DFT results

Within PET-OMat-S (machine-learned potential), Mo3Nb4Ni2 (space group P-3m1) is found to have an energy of formation of 0.04 eV/atom.

Within TM, ordered In0.75Ga0.25Sb (space group I-42m) (remark: doubtful: it includes the strain energy of another functional's geometry) is found to have an energy of formation of -0.03 eV/atom.

ordered Hf0.25Zr0.75O2 (space group C2/m) was studied in DFT (PBEsol), where its energy of formation equals -3.53 eV/atom.

Within HSE06 hybrid DFT, RuCu2Al3 (space group P-3m1) is found to have an energy of formation of -0.47 eV/atom.

As2Lu6Mn (space group P-62m) was studied in PET-OMat-S (machine-learned potential), where its energy of formation equals -0.63 eV/atom.

Within DFT-LDA, GeKRhS4 (space group Imma) (remark: doubtful: it includes the strain energy of another functional's geometry) is found to have an energy of formation of -0.75 eV/atom.

Within DFT-LDA, F6MgZn2 (space group P-31m) is found to have an energy of formation of -3.15 eV/atom.

Within AM05, FeLa2Rh4Sb3 (space group P-4m2) (remark: doubtful: it includes the strain energy of another functional's geometry) is found to have an energy of formation of -0.71 eV/atom.

Within DFT (PBEsol), ordered Pd2Al1.5Ga1.5 (space group Pm) (Pm order with 61% unlike pairs) is found to have an energy of formation of -0.67 eV/atom.

CFe2SnV (space group P4/mmm) was studied in DFT-LDA (remark: not the ground state; doubtful: it includes the strain energy of another functional's geometry), where its energy of formation equals -0.08 eV/atom.

AgGaMg2S3Se (space group Cm) was studied in r2SCAN+D3(BJ) (remark: doubtful: it includes the strain energy of another functional's geometry), where its energy of formation equals -1.14 eV/atom.

Within HSE06 hybrid DFT, AgPd2Sc3 (space group P4/mmm) (remark: doubtful: it includes the strain energy of another functional's geometry) is found to have an energy of formation of -0.80 eV/atom.

Within vdW-DF2, MnSb2Sc3Zr3 (space group P-62m) (remark: doubtful: it includes the strain energy of another functional's geometry) is found to have an energy of formation of -0.35 eV/atom.

Within SCAN, potassium trichlorocuprate(I) (space group I4/mmm) is found to have an energy of formation of -1.54 eV/atom.

O6SrW2 (space group P-31m) was studied in WC (remark: doubtful: it includes the strain energy of another functional's geometry), where its energy of formation equals -2.29 eV/atom.

Al2O11Si3Sn (space group P1) was studied in r2SCAN+D3(BJ), where its energy of formation equals -2.83 eV/atom.

Within MACE-MPA-0 (machine-learned potential), germanium monosulfide (space group P2_1/m) (remark: doubtful: it includes the strain energy of another functional's geometry) is found to have an energy of formation of -0.22 eV/atom. As measured, GeS (orthorhombic, Pnma) has a formation enthalpy of -69 kJ/mol.

Within TM, Mo3Ta4 (space group R3m) (remark: doubtful: it includes the strain energy of another functional's geometry) is found to have an energy of formation of -0.10 eV/atom.

Cl6Cs2IrNa (space group Fm-3m) was studied in SevenNet-l3i5 (machine-learned potential), where its energy of formation equals -1.41 eV/atom.

Co3CuHf2 (space group P6_3/mmc) was studied in DFT-LDA (remark: doubtful), where its energy of formation equals -0.35 eV/atom.

CdO4SiZn (space group P2/m) was studied in r2SCAN meta-GGA, where its energy of formation equals -2.00 eV/atom.

Cs2CdTe2 (space group Ibam) was studied in MS0 (remark: doubtful: it includes the strain energy of another functional's geometry), where its energy of formation equals -0.99 eV/atom.

Within rVV10, PtSeTe (space group C2/m) is found to have an energy of formation of -0.32 eV/atom.

Co7Cu5 (space group P3m1) was studied in DFT-LDA (remark: doubtful: it includes the strain energy of another functional's geometry), where its energy of formation equals 0.11 eV/atom.